First-principles data

Q: What does PBEsol+DMFT give for Ti3InN (Pm-3m)?
A: The largest lasting moment of a d shell in the paramagnet is 0.264 μB, the largest instantaneous moment of a d shell is 1.624 μB and the mass enhancement of the quasiparticles is 1.341.

Q: What does PBEsol+DMFT give for HfCo2ZnGe2 (P-3m1)?
A: The largest lasting moment of a d shell in the paramagnet is 0.184 μB, the largest instantaneous moment of a d shell is 1.364 μB and the mass enhancement of the quasiparticles is 1.296.

Q: What does PBEsol+DMFT give for BiMoN3 (Cmcm) (-2% biaxial strain in the (001) plane)?
A: The largest lasting moment of a d shell in the paramagnet is 0.049 μB and the largest instantaneous moment of a d shell is 1.660 μB.

Task: estimate the PBEsol+DMFT result for Hf2TaNbS4Se4 (C2/m).
Answer: largest lasting moment of a d shell in the paramagnet 0.289 μB, largest instantaneous moment of a d shell 1.707 μB and mass enhancement of the quasiparticles 1.109

Q: What does PBEsol+DMFT give for Nb2Mo2CN3 (P3m1)?
A: The largest lasting moment of a d shell in the paramagnet is 0.069 μB, the largest instantaneous moment of a d shell is 1.685 μB and the mass enhancement of the quasiparticles is 1.089.

Q: What does PBEsol+DMFT give for HfRhPtGa (I-4m2)?
A: The largest lasting moment of a d shell in the paramagnet is 0.003 μB, the largest instantaneous moment of a d shell is 1.200 μB and the mass enhancement of the quasiparticles is 1.030.

Q: What does PBEsol+DMFT give for TiPtSi (F-43m) (+1% biaxial strain in the (001) plane, other dimensions held)?
A: The largest lasting moment of a d shell in the paramagnet is 0.000 μB and the largest instantaneous moment of a d shell is 1.572 μB.

Q: What does PBEsol+DMFT give for TiMoS3Se (P3m1)?
A: The largest lasting moment of a d shell in the paramagnet is 0.094 μB, the largest instantaneous moment of a d shell is 1.467 μB and the mass enhancement of the quasiparticles is 1.082.

Q: What does PBEsol+DMFT give for CaCoRuGe2 (I-4m2)?
A: The largest lasting moment of a d shell in the paramagnet is 0.164 μB, the largest instantaneous moment of a d shell is 1.429 μB and the mass enhancement of the quasiparticles is 1.238.

Q: What does PBEsol+DMFT give for W2RuAl (I4/mmm)?
A: The largest lasting moment of a d shell in the paramagnet is 0.135 μB, the largest instantaneous moment of a d shell is 1.489 μB and the mass enhancement of the quasiparticles is 1.094.

Task: estimate the PBEsol+DMFT result for Ti3NbPd2 (P4/mmm).
Answer: largest lasting moment of a d shell in the paramagnet 0.376 μB, largest instantaneous moment of a d shell 1.768 μB and mass enhancement of the quasiparticles 1.225

Q: What does PBEsol+DMFT give for CrMn2Ni (P4/mmm) (-0.75% uniaxial strain along [100])?
A: The largest lasting moment of a d shell in the paramagnet is 3.415 μB and the largest instantaneous moment of a d shell is 3.606 μB.

Task: estimate the PBEsol+DMFT result for NaMoAl2F6 (Fm-3m) (on the lattice of NaMoTl2F6).
Answer: largest lasting moment of a d shell in the paramagnet 2.853 μB and largest instantaneous moment of a d shell 2.950 μB

Q: What does PBEsol+DMFT give for AgNiGaAl (P4mm)?
A: The largest lasting moment of a d shell in the paramagnet is 0.033 μB, the largest instantaneous moment of a d shell is 0.937 μB and the mass enhancement of the quasiparticles is 1.075.

Q: What does PBEsol+DMFT give for 1T-NbTe2?
A: The largest lasting moment of a d shell in the paramagnet is 0.227 μB, the largest instantaneous moment of a d shell is 1.773 μB and the mass enhancement of the quasiparticles is 1.146.

Q: What does PBEsol+DMFT give for Ti2VAu (P42/mmc)?
A: The largest lasting moment of a d shell in the paramagnet is 0.542 μB, the largest instantaneous moment of a d shell is 2.060 μB and the mass enhancement of the quasiparticles is 1.428.